Ca2Mg3Cu2Ga [Cm] | r²SCAN | elastic stiffness constant C44: 32.5 GPa | elastic stiffness constant C55: 27.0 GPa | elastic stiffness constant C66: 33.6 GPa | elastic stiffness constant C15: -2.0 GPa | elastic stiffness constant C25: 4.3 GPa | elastic stiffness constant C35: -7.5 GPa
Yb2Si5N8 [Cc] | r²SCAN | enthalpy of formation: -1.4 eV atom⁻¹